Crystal  Method  Result
P-3m1 Ge2As2Te5(0001) on Fm-3m PbS(111)  r²SCAN+rVV10 with HSE06 band edges  valence band lineup (Ge2As2Te5 measured from PbS) -0.438 eV; conduction band lineup (Ge2As2Te5 measured from PbS) -0.430 eV
orthorhombic SiSe2(100)/tetragonal SnO2(101) heterojunction  r²SCAN+rVV10 with HSE06 band edges  valence band lineup (SiSe2 measured from SnO2) 1.40 eV; conduction band lineup (SiSe2 measured from SnO2) 1.20 eV
rhombohedral NaRhO2(10-14)/orthorhombic Mg2SiO4(100) heterojunction  r²SCAN+rVV10 with HSE06 band edges  valence band lineup (NaRhO2 measured from Mg2SiO4) 2.36 eV; conduction band lineup (NaRhO2 measured from Mg2SiO4) -1.18 eV
wurtz-stannite Cu2ZnSiS4(010)/trigonal Hf2N2S(0001) heterojunction  r²SCAN+rVV10 with HSE06 band edges  valence band lineup (Cu2ZnSiS4 measured from Hf2N2S) 0.142 eV; conduction band lineup (Cu2ZnSiS4 measured from Hf2N2S) 1.09 eV
orthorhombic KCuO2(010)/tetragonal KN3(112) heterojunction  r²SCAN+rVV10 with HSE06 band edges  valence band lineup (KCuO2 measured from KN3) -0.697 eV; conduction band lineup (KCuO2 measured from KN3) -3.27 eV
Fm-3m Ar(111) on Fm-3m CeO2(111)  r²SCAN+rVV10 with HSE06 band edges  valence band lineup (Ar measured from CeO2) -4.02 eV; conduction band lineup (Ar measured from CeO2) 2.91 eV
cubic Rb2Se(111)/rhombohedral In6WO12(0001) heterojunction  r²SCAN+rVV10 with HSE06 band edges  valence band lineup (Rb2Se measured from In6WO12) 3.20 eV; conduction band lineup (Rb2Se measured from In6WO12) 2.11 eV
cubic GaAs(110)/pyroxene-type BiGaO3(001) heterojunction  r²SCAN+rVV10 with HSE06 band edges  valence band lineup (GaAs measured from BiGaO3) 2.29 eV; conduction band lineup (GaAs measured from BiGaO3) 0.658 eV
trigonal ThCu2P2(0001)/rhombohedral BaNiF6(11-20) heterojunction  r²SCAN+rVV10 with HSE06 band edges  valence band lineup (ThCu2P2 measured from BaNiF6) 3.43 eV; conduction band lineup (ThCu2P2 measured from BaNiF6) -0.207 eV
monoclinic Pb2O3(100)/tetragonal SnO2(100) heterojunction  r²SCAN+rVV10 with HSE06 band edges  valence band lineup (Pb2O3 measured from SnO2) 1.34 eV; conduction band lineup (Pb2O3 measured from SnO2) 0.474 eV
Pnma Sr2Sn(001) on P42/mnm TiO2(100)  r²SCAN+rVV10 with HSE06 band edges  valence band lineup (Sr2Sn measured from TiO2) 3.09 eV; conduction band lineup (Sr2Sn measured from TiO2) 0.241 eV
cubic Ge(100)/tetragonal Ba2SnO4(001) heterojunction  r²SCAN+rVV10 with HSE06 band edges  valence band lineup (Ge measured from Ba2SnO4) 3.93 eV; conduction band lineup (Ge measured from Ba2SnO4) 0.184 eV